DFT results

Mg impurity diffusion in bulk bcc-Mo by RPBE (remark: the same calculation in r2SCAN missed its lab check) -> diffusion barrier of the Mg_MoV_Mo pair 1.24 eV